First-principles data

## Sc₃ZnGa₃Ge₂ (P6̄2m, no. 189)
r²SCAN results
plasma frequency: 3.00 eV
RMS Fermi velocity: 3.96 ×10⁵ m/s
resistivity–mean free path product (ρλ): 23.2 ×10⁻¹⁶ Ω m²
lowest Drude plasma frequency: 2.83 eV
ω_p,max: 3.09 eV
electrical resistivity times electron mean free path (ρ·λ) for transport along the best axis: 22.1 ×10⁻¹⁶ Ω m²

## Sc2Pd3In5 (Cmc21)
r²SCAN results
plasma frequency: 3.32 eV
RMS Fermi velocity: 4.20 ×10⁵ m/s
resistivity–mean free path product (ρλ): 20.2 ×10⁻¹⁶ Ω m²
lowest Drude plasma frequency: 2.20 eV
ω_p,max: 4.45 eV
electrical resistivity times electron mean free path (ρ·λ) for transport along the best axis: 11.9 ×10⁻¹⁶ Ω m²

## Ba₂RuO₅ (P4/mmm, no. 123)
r²SCAN results
plasma frequency: 0.48 eV
RMS Fermi velocity: 1.20 ×10⁵ m/s
resistivity–mean free path product (ρλ): 274 ×10⁻¹⁶ Ω m²
lowest Drude plasma frequency: 0.48 eV
ω_p,max: 0.49 eV
electrical resistivity times electron mean free path (ρ·λ) for transport along the best axis: 257 ×10⁻¹⁶ Ω m²

## Ag₅ZnAl₆ (Cmmm, no. 65)
r²SCAN results
plasma frequency: 7.73 eV
RMS Fermi velocity: 10.4 ×10⁵ m/s
resistivity–mean free path product (ρλ): 9.02 ×10⁻¹⁶ Ω m²
lowest Drude plasma frequency: 7.56 eV
ω_p,max: 8.00 eV
electrical resistivity times electron mean free path (ρ·λ) for transport along the best axis: 8.38 ×10⁻¹⁶ Ω m²

## Ca₄Al₅Ge₆ (Cmc2₁, no. 36)
r²SCAN results
plasma frequency: 2.60 eV
RMS Fermi velocity: 5.35 ×10⁵ m/s
resistivity–mean free path product (ρλ): 46.1 ×10⁻¹⁶ Ω m²
lowest Drude plasma frequency: 1.35 eV
ω_p,max: 4.04 eV
electrical resistivity times electron mean free path (ρ·λ) for transport along the best axis: 22.8 ×10⁻¹⁶ Ω m²

## Hf₂Ir₆B (Fm3̄m, no. 225)
r²SCAN results
plasma frequency: 4.33 eV
RMS Fermi velocity: 5.64 ×10⁵ m/s
resistivity–mean free path product (ρλ): 15.0 ×10⁻¹⁶ Ω m²

## IrCuZn (P3m1, no. 156)
r²SCAN results
plasma frequency: 6.46 eV
RMS Fermi velocity: 6.04 ×10⁵ m/s
resistivity–mean free path product (ρλ): 9.48 ×10⁻¹⁶ Ω m²
lowest Drude plasma frequency: 5.71 eV
ω_p,max: 6.80 eV
electrical resistivity times electron mean free path (ρ·λ) for transport along the best axis: 8.60 ×10⁻¹⁶ Ω m²

## Pd5Cu2Si (Pbam)
r²SCAN results
plasma frequency: 3.93 eV
RMS Fermi velocity: 4.48 ×10⁵ m/s
resistivity–mean free path product (ρλ): 15.9 ×10⁻¹⁶ Ω m²
lowest Drude plasma frequency: 3.55 eV
ω_p,max: 4.27 eV
electrical resistivity times electron mean free path (ρ·λ) for transport along the best axis: 14.0 ×10⁻¹⁶ Ω m²

## Ca2NiGa2 (C2/m)
r²SCAN results
plasma frequency: 3.30 eV
RMS Fermi velocity: 3.95 ×10⁵ m/s
resistivity–mean free path product (ρλ): 19.5 ×10⁻¹⁶ Ω m²
lowest Drude plasma frequency: 1.95 eV
ω_p,max: 4.48 eV
electrical resistivity times electron mean free path (ρ·λ) for transport along the best axis: 11.1 ×10⁻¹⁶ Ω m²

## RhPdCuGa (F4̄3m, no. 216)
r²SCAN results
plasma frequency: 5.29 eV
RMS Fermi velocity: 8.70 ×10⁵ m/s
resistivity–mean free path product (ρλ): 15.3 ×10⁻¹⁶ Ω m²

## Ca6PtBi2 (P-62m)
r2SCAN+rVV10 results
plasma frequency: 1.49 eV
RMS Fermi velocity: 2.39 ×10⁵ m/s
resistivity–mean free path product (ρλ): 62.9 ×10⁻¹⁶ Ω m²
lowest Drude plasma frequency: 0.93 eV
ω_p,max: 2.22 eV
electrical resistivity times electron mean free path (ρ·λ) for transport along the best axis: 33.1 ×10⁻¹⁶ Ω m²

## YCo₄Ge₆ (I4̄2m, no. 121)
r²SCAN results
plasma frequency: 2.73 eV
RMS Fermi velocity: 3.33 ×10⁵ m/s
resistivity–mean free path product (ρλ): 23.2 ×10⁻¹⁶ Ω m²
lowest Drude plasma frequency: 1.65 eV
ω_p,max: 3.13 eV
electrical resistivity times electron mean free path (ρ·λ) for transport along the best axis: 18.1 ×10⁻¹⁶ Ω m²

## V₄Zn₂CN (P3̄m1, no. 164)
r²SCAN results
plasma frequency: 2.05 eV
RMS Fermi velocity: 2.15 ×10⁵ m/s
resistivity–mean free path product (ρλ): 26.9 ×10⁻¹⁶ Ω m²
lowest Drude plasma frequency: 1.35 eV
ω_p,max: 2.32 eV
electrical resistivity times electron mean free path (ρ·λ) for transport along the best axis: 20.9 ×10⁻¹⁶ Ω m²

## SrPd3Sb2 (C2/m)
r²SCAN results
plasma frequency: 2.92 eV
RMS Fermi velocity: 3.91 ×10⁵ m/s
resistivity–mean free path product (ρλ): 24.4 ×10⁻¹⁶ Ω m²
lowest Drude plasma frequency: 2.44 eV
ω_p,max: 3.57 eV
electrical resistivity times electron mean free path (ρ·λ) for transport along the best axis: 17.7 ×10⁻¹⁶ Ω m²

## CaAu₆Zn₆ (P6/mmm, no. 191)
r²SCAN results
plasma frequency: 5.28 eV
RMS Fermi velocity: 7.97 ×10⁵ m/s
resistivity–mean free path product (ρλ): 15.8 ×10⁻¹⁶ Ω m²
lowest Drude plasma frequency: 4.94 eV
ω_p,max: 5.91 eV
electrical resistivity times electron mean free path (ρ·λ) for transport along the best axis: 13.7 ×10⁻¹⁶ Ω m²

## Ba₃RhGa₃ (C2/m, no. 12)
r²SCAN results
plasma frequency: 2.53 eV
RMS Fermi velocity: 3.43 ×10⁵ m/s
resistivity–mean free path product (ρλ): 28.1 ×10⁻¹⁶ Ω m²
lowest Drude plasma frequency: 1.33 eV
ω_p,max: 3.72 eV
electrical resistivity times electron mean free path (ρ·λ) for transport along the best axis: 13.4 ×10⁻¹⁶ Ω m²

## ScPtZn₂ (Fm3̄m, no. 225)
r²SCAN results
plasma frequency: 5.40 eV
RMS Fermi velocity: 7.27 ×10⁵ m/s
resistivity–mean free path product (ρλ): 12.5 ×10⁻¹⁶ Ω m²

## CaAgZn (C2/m, no. 12)
r²SCAN results
plasma frequency: 5.03 eV
RMS Fermi velocity: 6.33 ×10⁵ m/s
resistivity–mean free path product (ρλ): 13.3 ×10⁻¹⁶ Ω m²
lowest Drude plasma frequency: 4.33 eV
ω_p,max: 5.90 eV
electrical resistivity times electron mean free path (ρ·λ) for transport along the best axis: 10.3 ×10⁻¹⁶ Ω m²

## Hf₃Ir₂PdAl₃ (P6̄2m, no. 189)
r²SCAN results
plasma frequency: 3.53 eV
RMS Fermi velocity: 3.98 ×10⁵ m/s
resistivity–mean free path product (ρλ): 19.6 ×10⁻¹⁶ Ω m²
lowest Drude plasma frequency: 1.74 eV
ω_p,max: 5.60 eV
electrical resistivity times electron mean free path (ρ·λ) for transport along the best axis: 8.90 ×10⁻¹⁶ Ω m²

## VW₅Cr₄ (P4/mmm, no. 123)
r²SCAN results
plasma frequency: 4.75 eV
RMS Fermi velocity: 4.80 ×10⁵ m/s
resistivity–mean free path product (ρλ): 11.6 ×10⁻¹⁶ Ω m²
lowest Drude plasma frequency: 4.23 eV
ω_p,max: 4.99 eV
electrical resistivity times electron mean free path (ρ·λ) for transport along the best axis: 10.8 ×10⁻¹⁶ Ω m²

## Pd7Al3 (C2/m)
r²SCAN results
plasma frequency: 4.22 eV
RMS Fermi velocity: 5.77 ×10⁵ m/s
resistivity–mean free path product (ρλ): 17.1 ×10⁻¹⁶ Ω m²
lowest Drude plasma frequency: 3.45 eV
ω_p,max: 4.80 eV
electrical resistivity times electron mean free path (ρ·λ) for transport along the best axis: 14.2 ×10⁻¹⁶ Ω m²

## Sc₅ZrRu₄ (P4/mmm, no. 123)
r²SCAN results
plasma frequency: 4.81 eV
RMS Fermi velocity: 4.83 ×10⁵ m/s
resistivity–mean free path product (ρλ): 11.2 ×10⁻¹⁶ Ω m²
lowest Drude plasma frequency: 3.44 eV
ω_p,max: 5.36 eV
electrical resistivity times electron mean free path (ρ·λ) for transport along the best axis: 9.42 ×10⁻¹⁶ Ω m²

## CoPtSb6 (C2/m)
r2SCAN+rVV10 results
plasma frequency: 2.52 eV
RMS Fermi velocity: 3.81 ×10⁵ m/s
resistivity–mean free path product (ρλ): 33.0 ×10⁻¹⁶ Ω m²
lowest Drude plasma frequency: 2.45 eV
ω_p,max: 2.62 eV
electrical resistivity times electron mean free path (ρ·λ) for transport along the best axis: 31.0 ×10⁻¹⁶ Ω m²

## FeNiRh₂Pt (P2₁/m, no. 11)
r²SCAN results
plasma frequency: 2.89 eV
RMS Fermi velocity: 2.48 ×10⁵ m/s
resistivity–mean free path product (ρλ): 16.3 ×10⁻¹⁶ Ω m²
lowest Drude plasma frequency: 2.38 eV
ω_p,max: 3.45 eV
electrical resistivity times electron mean free path (ρ·λ) for transport along the best axis: 12.3 ×10⁻¹⁶ Ω m²